Computed values

r²SCAN+rVV10 on r²SCAN geometries predicts that cleavage along a (111) plane doped with Cu at Al sites in Al (aluminium) (Fm-3m) (3.63 Cu atoms/nm² (1 per 4 primitive surface cells), charge-neutral supercell, cleaved between atomic layers 2.30 Å apart) (remark: not checked against measurements) has a relaxed W_sep (total for the two surfaces) of 2.25 J/m². PBEsol predicts that cleavage on the (10-10) plane of Co (P63/mmc) (cut between atomic planes 1.42 Å apart) (remark: not checked against measurements) has a Griffith work of fracture after relaxation in a 1×1 in-plane cell (both fracture surfaces together) of 5.41 J/m², a rigid W_sep (both faces together, unrelaxed) of 5.48 J/m², an ideal cleavage strength (rigid separation) of 37.5 GPa, an opening displacement at peak traction of 0.52 Å and an unrelaxed work of separation per bond broken of 0.56 eV. r²SCAN+rVV10 on r²SCAN geometries predicts that cleavage along a (111) plane doped with La at Cu sites in Cu (copper) (Fm-3m) (4.52 La atoms/nm² (1 per 4 primitive surface cells), charge-neutral supercell, cleaved between atomic layers 2.06 Å apart) (remark: not checked against measurements; the guests by themselves already part the crystal) has a relaxed W_sep (total for the two surfaces) of 1.859 J/m².